DFT results

Formula  Symmetry  Functional  Formation energy [eV per atom]
barium gold tin arsenide Ba$_2$Au$_2$SnAs  P$\bar{6}$m2  r2SCAN  -0.9
intermetallic LaAgIn$_5$  P4/mmm  vdW-DF3-opt1  -0.3